Calculations on TiSi3O8 (space group P3m1) with BLYP (remark: doubtful) yield an effective mass of electrons of 4.75 m0.
With PBEsol, we obtain for Al2AsSb (space group P3m1) (-2% (0001) biaxial strain) a strain-induced change in total energy of 9.069 meV atom⁻¹ and an average in-plane normal stress (+ tensile, − compressive) of -2.835 GPa.